First-principles data

hexagonal Yb<sub>2</sub>Pb intermetallic in P6<sub>3</sub>/mmc by r²SCAN => stiffness matrix element C<sub>11</sub> 80.5 GPa, stiffness matrix element C<sub>12</sub> 41.0 GPa, stiffness matrix element C<sub>13</sub> 15.5 GPa, stiffness matrix element C<sub>33</sub> 71.4 GPa, stiffness matrix element C<sub>44</sub> 29.9 GPa
monoclinic NbSb<sub>3</sub>O<sub>8</sub> in Pc by r²SCAN => stiffness matrix element C<sub>11</sub> 149 GPa, stiffness matrix element C<sub>12</sub> 61.1 GPa, stiffness matrix element C<sub>13</sub> 42.7 GPa, stiffness matrix element C<sub>22</sub> 204 GPa, stiffness matrix element C<sub>23</sub> 28.6 GPa, stiffness matrix element C<sub>33</sub> 203 GPa
tetragonal Na<sub>5</sub>Dy<sub>4</sub>Si<sub>4</sub>O<sub>16</sub>F in I-4 by r²SCAN => stiffness matrix element C<sub>11</sub> 187 GPa, stiffness matrix element C<sub>12</sub> 87.1 GPa, stiffness matrix element C<sub>13</sub> 76.3 GPa, stiffness matrix element C<sub>33</sub> 222 GPa, stiffness matrix element C<sub>44</sub> 56.3 GPa, stiffness matrix element C<sub>66</sub> 50.3 GPa
AlTi4N2S in P-6m2 by r²SCAN => stiffness matrix element C<sub>11</sub> 306 GPa, stiffness matrix element C<sub>12</sub> 90.7 GPa, stiffness matrix element C<sub>13</sub> 108 GPa, stiffness matrix element C<sub>33</sub> 333 GPa, stiffness matrix element C<sub>44</sub> 142 GPa
monoclinic Ca<sub>3</sub>PtSi<sub>3</sub> (calcium platinum silicide) in C2/m by r²SCAN => stiffness matrix element C<sub>11</sub> 116 GPa, stiffness matrix element C<sub>12</sub> 38.9 GPa, stiffness matrix element C<sub>13</sub> 37.0 GPa, stiffness matrix element C<sub>22</sub> 143 GPa, stiffness matrix element C<sub>23</sub> 42.0 GPa, stiffness matrix element C<sub>33</sub> 138 GPa
HfCoIr in Imma by r²SCAN => stiffness matrix element C<sub>11</sub> 378 GPa, stiffness matrix element C<sub>12</sub> 121 GPa, stiffness matrix element C<sub>13</sub> 186 GPa, stiffness matrix element C<sub>22</sub> 388 GPa, stiffness matrix element C<sub>23</sub> 140 GPa, stiffness matrix element C<sub>33</sub> 342 GPa
monoclinic BaCa(BO<sub>3</sub>)F in Cm by r²SCAN => stiffness matrix element C<sub>11</sub> 124 GPa, stiffness matrix element C<sub>12</sub> 55.0 GPa, stiffness matrix element C<sub>13</sub> 49.3 GPa, stiffness matrix element C<sub>22</sub> 154 GPa, stiffness matrix element C<sub>23</sub> 45.6 GPa, stiffness matrix element C<sub>33</sub> 128 GPa
triclinic Bi<sub>6</sub>GaNb<sub>3</sub>O<sub>18</sub> (bismuth gallium niobium oxide) in P1 by r²SCAN => stiffness matrix element C<sub>44</sub> 50.7 GPa, stiffness matrix element C<sub>55</sub> 59.5 GPa, stiffness matrix element C<sub>66</sub> 43.8 GPa, stiffness matrix element C<sub>14</sub> -6.1 GPa, stiffness matrix element C<sub>15</sub> -5.4 GPa, stiffness matrix element C<sub>16</sub> 4.8 GPa
cubic Li<sub>2</sub>AuSb (lithium gold antimonide) in F-43m by r²SCAN => stiffness matrix element C<sub>11</sub> 71.3 GPa, stiffness matrix element C<sub>12</sub> 55.7 GPa, stiffness matrix element C<sub>44</sub> 52.3 GPa
HfCoZn3 in P21/m by r²SCAN => stiffness matrix element C<sub>11</sub> 201 GPa, stiffness matrix element C<sub>12</sub> 71.2 GPa, stiffness matrix element C<sub>13</sub> 84.0 GPa, stiffness matrix element C<sub>22</sub> 228 GPa, stiffness matrix element C<sub>23</sub> 67.3 GPa, stiffness matrix element C<sub>33</sub> 212 GPa
orthorhombic CaO<sub>2</sub> (calcium oxide) in Pna2<sub>1</sub> by r²SCAN => stiffness matrix element C<sub>11</sub> 164 GPa, stiffness matrix element C<sub>12</sub> 66.0 GPa, stiffness matrix element C<sub>13</sub> 74.2 GPa, stiffness matrix element C<sub>22</sub> 166 GPa, stiffness matrix element C<sub>23</sub> 71.5 GPa, stiffness matrix element C<sub>33</sub> 155 GPa
triclinic TiSn<sub>4</sub>O<sub>10</sub> (titanium tin oxide) in P-1 by r²SCAN => stiffness matrix element C<sub>44</sub> 100 GPa, stiffness matrix element C<sub>55</sub> 137 GPa, stiffness matrix element C<sub>66</sub> 177 GPa, stiffness matrix element C<sub>14</sub> 10.5 GPa, stiffness matrix element C<sub>15</sub> -1.4 GPa, stiffness matrix element C<sub>16</sub> -2.3 GPa
triclinic C<sub>20</sub>H<sub>18</sub>N<sub>2</sub>O<sub>6</sub> in P-1 by r²SCAN+rVV10 => stiffness matrix element C<sub>11</sub> 22.9 GPa, stiffness matrix element C<sub>12</sub> 7.6 GPa, stiffness matrix element C<sub>13</sub> 6.9 GPa, stiffness matrix element C<sub>22</sub> 19.8 GPa, stiffness matrix element C<sub>23</sub> 17.4 GPa, stiffness matrix element C<sub>33</sub> 33.2 GPa
orthorhombic CaAg<sub>4</sub>Si<sub>2</sub> (calcium silver silicide) in Cmmm by r²SCAN => stiffness matrix element C<sub>11</sub> 134 GPa, stiffness matrix element C<sub>12</sub> 77.0 GPa, stiffness matrix element C<sub>13</sub> 43.1 GPa, stiffness matrix element C<sub>22</sub> 126 GPa, stiffness matrix element C<sub>23</sub> 80.5 GPa, stiffness matrix element C<sub>33</sub> 134 GPa
orthorhombic Ca<sub>7</sub>Ge<sub>6</sub> (calcium germanide) in Pnma by r²SCAN => stiffness matrix element C<sub>11</sub> 77.8 GPa, stiffness matrix element C<sub>12</sub> 24.9 GPa, stiffness matrix element C<sub>13</sub> 30.3 GPa, stiffness matrix element C<sub>22</sub> 83.5 GPa, stiffness matrix element C<sub>23</sub> 30.1 GPa, stiffness matrix element C<sub>33</sub> 79.9 GPa
orthorhombic DyWC<sub>2</sub> (dysprosium tungsten carbide) in Pnma by r²SCAN => stiffness matrix element C<sub>44</sub> 127 GPa, stiffness matrix element C<sub>55</sub> 143 GPa, stiffness matrix element C<sub>66</sub> 132 GPa